willemite-II Si3N4 (I-43d), C substituting for N, 12.5% C by LDA -> computed width of the largest electronic gap close to EF 2.471 eV, computed HOMO-LUMO gap 0.000 eV [measured: undoped Si3N4 (amorphous): band gap = 5.0 eV (298 K)]